Cu (interstitial) at the boundary between the Si0.5Ge0.5 layer and the underlying Si(110), 1.19×10¹⁴ per cm²; r²SCAN (remark: the alloy is an ordered stand-in); interstitial site energy in the bulk-like region of Si, referenced to the main interfacial site: -0.01 eV; relative energy of the interface interstitial (main interface site as zero): 0.00 eV; energy at the Ge site in bulk Si0.5Ge0.5 relative to the main interface site: 0.17 eV; energy of an interstitial in Si0.5Ge0.5 away from the interface, relative to the main interface site: 0.20 eV; energy at the Si site in bulk Si0.5Ge0.5 relative to the main interface site: 0.19 eV
Cl (interstitial) at the boundary between the GeO2 layer and the underlying Ge(001), 1.55×10¹⁴ per cm²; HSE06 (remark: another sort of site lies lower; a nearly equal site gives another shift; energies inside the oxide are probably several eV too high; an idealized interface; this method failed its lab check); interstitial site energy in the bulk-like region of Ge, referenced to the main interfacial site: 1.76 eV; substitutional site energy on the O site at the interface, relative to the main interface site: -0.31 eV; relative energy of the interface interstitial (main interface site as zero): -0.02 eV; energy of an interstitial in GeO2 away from the interface, relative to the main interface site: 1.04 eV